Simulation summary

As1 P1 Ta1 (space group Cm, #8) by PET-OMAD-S (machine-learned potential) -> Debye temperature from elastic constants 401.7 K
NiPtGe4 (space group P21212), 2 + 2 superlattice by PBEsol -> Debye temperature from elastic constants 317.1 K
BaSrFeRuO6 (space group F-43m), 1 + 1 superlattice by PET-OMat-S (machine-learned potential) (remark: not the ground state) -> Debye temperature from elastic constants 510.5 K
TaNbPd6 (space group Pmm2), 1 + 1 superlattice by MACE-MPA-0 (machine-learned potential) -> Debye temperature from elastic constants 332.6 K
Co2Cu2NiAg (space group Amm2), 1 + 1 superlattice by EAM (force field) -> Debye temperature from elastic constants 301.3 K
Y2Co4SiGe (space group Amm2), 1 + 1 superlattice by SevenNet-0 (machine-learned potential) -> Debye temperature from elastic constants 357.8 K
Ir2GaGe (space group Pmc21), 1 + 1 superlattice by PET-OMat-S (machine-learned potential) -> Debye temperature from elastic constants 284.2 K
La1 Os4 Y1 (space group Pmma, #51), superlattice period 2 + 2 by r2SCAN -> Debye temperature from elastic constants 153.9 K